Simulation summary

r²SCAN+rVV10 run on otherwise Cl-covered Si(001)-2×1, reaction SbH3(g) → SbH2* + H* (dissociative adsorption) at the two atoms of one dimer (bare Si and bare Si), 2.36 nm² cell (remark: not checked against measurements) finished: E_ads before reaction (negative = bound) = -1.13 eV, reaction energy ΔE (separated reactants → product) = -2.83 eV
RPBE//r²SCAN+rVV10 run on α-cristobalite SiO2(101) surface with 4.9 single silanols/nm², etch step (*O)2(*S)SiF + CH3F(g) → (*O)2SiF2 + *S(CH3) (CH3F breaking the Si-S back bond; S in place of one of the site's O neighbours), 1.63 nm² supercell (remark: not checked against measurements) finished: E_ads of the reactant (negative if bound) = -0.03 eV, reaction energy from separated reactants to product at the most favorable site found = 0.35 eV